Simulation summary

When Al(CH3CH(CH2)CH3)I* → Al(CH3CH(CH2)CH3)* + I* on the Al-terminated γ-TiAl(110) surface is calculated with harmonic transition-state theory on RPBE//rev-vdW-DF2, the 200 °C forward rate constant, log10(k/s⁻¹) is 12.6, the 300 °C forward rate constant, log10(k/s⁻¹) is 12.5, the 400 °C forward rate constant, log10(k/s⁻¹) is 12.5 and the log10 of the reverse rate coefficient in s⁻¹ per surface site at 300 °C, for unit coverages of the reacting species is 11.6. We ran harmonic transition-state theory on r2SCAN+rVV10//rev-vdW-DF2 on CoI(ads) → Co(ads) + I(ads) on mixed Al/Co-terminated CoAl(110) (remark: the same calculation in rev-vdW-DF2 missed its lab check on barriers; the energy of spin polarization is rev-vdW-DF2's; the program warned about an electronic state; may be too high, as its change with spin is borrowed; no saddle, as the path falls straight to the products; the slab's lower magnetic state isn't used) and found that its 200 °C forward rate constant, log10(k/s⁻¹) is 10.8, its 300 °C forward rate constant, log10(k/s⁻¹) is 11.0, its 400 °C forward rate constant, log10(k/s⁻¹) is 11.2 and its log10 of the reverse rate coefficient in s⁻¹ per surface site at 300 °C, for unit coverages of the reacting species is 9.2. We ran harmonic transition-state theory on optB88-vdW//rev-vdW-DF2 on the reaction SiH2F* → SiHF* + H* on Ir(211) (remark: the same calculation in rev-vdW-DF2 missed its lab check on barriers; a pose with a barely broken bond is lower; the saddle is mainly another motion than the bond's breaking) and found that its 200 °C forward rate constant, log10(k/s⁻¹) is 11.7, its 300 °C forward rate constant, log10(k/s⁻¹) is 11.9 and its 400 °C forward rate constant, log10(k/s⁻¹) is 12.1. When the reaction cyclo[CCHCHCHCH]* → CHCHCHCHC* on Si-terminated tetragonal MoSi2(112) is calculated with harmonic transition-state theory on r2SCAN+rVV10//rev-vdW-DF2 (remark: the same calculation in rev-vdW-DF2 missed its lab check on barriers; the barrier may be too low, as DFT didn't follow the whole path), the 200 °C forward rate constant, log10(k/s⁻¹) is 5.2, the 300 °C forward rate constant, log10(k/s⁻¹) is 6.6 and the 400 °C forward rate constant, log10(k/s⁻¹) is 7.5. When the reaction CHC* → CH* + C* on Ru(0001) precovered with 5.9 I per nm² (1.02 nm² cell) is calculated with harmonic transition-state theory on optB88-vdW//rev-vdW-DF2 (remark: the same calculation in rev-vdW-DF2 missed its lab check on clean surfaces' barriers), the 200 °C forward rate constant, log10(k/s⁻¹) is 0.9, the 300 °C forward rate constant, log10(k/s⁻¹) is 3.0, the 400 °C forward rate constant, log10(k/s⁻¹) is 4.5 and the log10 of the reverse rate coefficient in s⁻¹ per surface site at 300 °C, for unit coverages of the reacting species is 0.6. When RhCl(PF3)2(a) → RhCl(PF3)(a) + PF3(a) on hydrogen-precovered rhodium (111) at 5.1 H nm⁻² (surface cell area 1.57 nm²) is calculated with harmonic transition-state theory on RPBE//rev-vdW-DF2 (remark: it may split as it lands; may be too fast, as any rise to the separated fragments isn't counted), the 200 °C forward rate constant, log10(k/s⁻¹) is 10.1, the 300 °C forward rate constant, log10(k/s⁻¹) is 10.6 and the 400 °C forward rate constant, log10(k/s⁻¹) is 10.9. We ran harmonic transition-state theory on rev-vdW-DF2 on the reaction MoO2Br2* → MoO2Br* + Br* on Mo(110) precovered with 6.2 O per nm² (1.12 nm² cell) (remark: this method missed its lab check on clean surfaces' barriers; the layer rearranges into a higher form than its reference, and a lower one may exist; it may split as it lands; may be too fast, as any rise to the separated fragments isn't counted) and found that its 200 °C forward rate constant, log10(k/s⁻¹) is 8.6, its 300 °C forward rate constant, log10(k/s⁻¹) is 9.3 and its 400 °C forward rate constant, log10(k/s⁻¹) is 9.7. We ran harmonic transition-state theory on r2SCAN+rVV10//rev-vdW-DF2 on CH3CH* → CH2CH* + H* on Pt(111) (remark: the same calculation in rev-vdW-DF2 missed its lab check on barriers) and found that its 200 °C forward rate constant, log10(k/s⁻¹) is 8.6, its 300 °C forward rate constant, log10(k/s⁻¹) is 9.3, its 400 °C forward rate constant, log10(k/s⁻¹) is 9.8 and its log10 of the reverse rate coefficient in s⁻¹ per surface site at 300 °C, for unit coverages of the reacting species is 5.5. We ran harmonic transition-state theory on RPBE//rev-vdW-DF2 on the surface reaction SiHF* → SiF* + H* on the Ni-terminated δ-Ni2Si(100) surface (axes b < a < c) and found that its 200 °C forward rate constant, log10(k/s⁻¹) is 11.4, its 300 °C forward rate constant, log10(k/s⁻¹) is 11.8, its 400 °C forward rate constant, log10(k/s⁻¹) is 12.1 and its log10 of the reverse rate coefficient in s⁻¹ per surface site at 300 °C, for unit coverages of the reacting species is 10.7. We ran harmonic transition-state theory on r2SCAN+rVV10//rev-vdW-DF2 on CH3N(C)CH3* → CH3N(C)CH2* + H* on W(110) (remark: the same calculation in rev-vdW-DF2 missed its lab check on barriers) and found that its 200 °C forward rate constant, log10(k/s⁻¹) is 6.7, its 300 °C forward rate constant, log10(k/s⁻¹) is 7.7, its 400 °C forward rate constant, log10(k/s⁻¹) is 8.5 and its log10 of the reverse rate coefficient in s⁻¹ per surface site at 300 °C, for unit coverages of the reacting species is 3.3. We ran harmonic transition-state theory on optB88-vdW//rev-vdW-DF2 on N2O* → N2* + O* on Cu(111) (remark: the same calculation in rev-vdW-DF2 missed its lab check on barriers; the saddle is mainly another motion than the bond's breaking) and found that its 200 °C forward rate constant, log10(k/s⁻¹) is 8.5, its 300 °C forward rate constant, log10(k/s⁻¹) is 8.9, its 400 °C forward rate constant, log10(k/s⁻¹) is 9.2, its log10 of the reverse rate coefficient in s⁻¹ per surface site at 300 °C, for unit coverages of the reacting species is -10.1 and its log10 of the reaction probability per gas-surface collision at 300 °C is -3.6. We ran harmonic transition-state theory on rev-vdW-DF2 on CH3CHC* → CH2CHC* + H* on the Si-terminated Mo3Si(110) surface (remark: this method missed its lab check on barriers) and found that its 200 °C forward rate constant, log10(k/s⁻¹) is 2.8, its 300 °C forward rate constant, log10(k/s⁻¹) is 4.6, its 400 °C forward rate constant, log10(k/s⁻¹) is 5.8 and its log10 of the reverse rate coefficient in s⁻¹ per surface site at 300 °C, for unit coverages of the reacting species is 6.9.